Calculated properties

formula, functional, result
zinc metatitanate (0001)/Al5C3N(0001), r²SCAN+rVV10 with HSE06 band edges, Ev(ZnTiO3) - Ev(Al5C3N) -2.33 eV; Ec(ZnTiO3) - Ec(Al5C3N) 0.125 eV
silicon diselenide (010)/Ba2ZrO4(001), r²SCAN+rVV10 with HSE06 band edges, Ev(SiSe2) - Ev(Ba2ZrO4) -0.978 eV; Ec(SiSe2) - Ec(Ba2ZrO4) -2.93 eV
Fm-3m Cs2GeF6(111) on P-3m1 CaMg2Sb2(0001), r²SCAN+rVV10 with HSE06 band edges, Ev(Cs2GeF6) - Ev(CaMg2Sb2) -7.22 eV; Ec(Cs2GeF6) - Ec(CaMg2Sb2) 0.404 eV
"P-3m1 BaMg2P2(0001) on P-3m1 MgAl2C2(0001), fit 2", r²SCAN+rVV10 with HSE06 band edges, Ev(BaMg2P2) - Ev(MgAl2C2) -0.547 eV; Ec(BaMg2P2) - Ec(MgAl2C2) -1.32 eV